Simulation summary

compound; system; method; remark; maximum deviation of the cell angles from 90° [deg]
perovskite CaTiO3:Sr,Zr (4 Sr_Ca + 4 Zr_Ti per 8 f.u.); one quasi-random cell, stress-free, space group P1, pseudocubic axes a ≤ b ≤ c; DFT-PBEsol; "not checked against measurements; the perovskite cell's tilts and polarity may come from its cation order"; 0.2